First-principles data

PBEsol gives an osmium adatom on copper (111) (remark: the same calculation in r2SCAN+rVV10 missed its lab check on barriers) a hopping diffusion barrier in the easiest direction of 0.052 eV.